Simulation summary

According to rev-vdW-DF2 with spin-orbit coupling, AbA/CaC/AbA-stacked 3-layer MoSe₂ (stacking listed bottom to top, anions in uppercase, symmetric dual-gate doping, electronic temperature 300 K, fixed atomic positions) (remark: not checked against measurements) has a carrier fraction in layer 1 (counted from the bottom) at 0.3×10¹³ cm⁻² hole doping of 0.22, a carrier fraction in layer 2 (counted from the bottom) at 0.3×10¹³ cm⁻² hole doping of 0.56, a carrier fraction in layer 3 (counted from the bottom) at 0.3×10¹³ cm⁻² hole doping of 0.22, a layer-resolved carrier fraction (layer 1 from the bottom, n_e = 0.3×10¹³ cm⁻²) of 0.23, a layer-resolved carrier fraction (layer 2 from the bottom, n_e = 0.3×10¹³ cm⁻²) of 0.54 and a layer-resolved carrier fraction (layer 3 from the bottom, n_e = 0.3×10¹³ cm⁻²) of 0.23.